Crystal	Case	Functional	Remark	Result
(001) facet of monoclinic ZrO₂ hydroxylated to 7.5 bridging OH sites per nm²	band of the bend of OH bonded to two Zr (mixed with the rock of CH3 bonded to Si; the lower in wavenumber of 2 such; 3 modes per cell) at the reacting site after the step O-H* + SiMe3(NMe2) → O-SiMe3* + HNMe2, 1.1 nm² surface cell	DFT-PBEsol	not checked against measurements; the product may have lower forms; less sure, as it couples to atoms that were held; rough, from few k-points	I_IR per cell (in-plane, x + y) 340 km/mol
chlorinated monoclinic HfO2(-111), with 9.2 Cl per nm²	ligand transfer Cl* + Zn(CH3)2 → CH3* + ZnCl(CH3), which hands CH3 to a top Hf atom (originally bonded to 4 O and 3 Cl), 1.31 nm² cell	ωB97M-V//r2SCAN+rVV10	r2SCAN+rVV10 missed its lab check on barriers; includes the strain of a crowded layer; the product has a lower form	overall activation barrier including product desorption (maximum energy increase from any state to a subsequent one) 1.92 eV